Simulation summary

Q: What does HISS give for orthorhombic Al4NPAs2 [Amm2, orthorhombic]?
A: The effective mass of electrons is 0.20 m_0.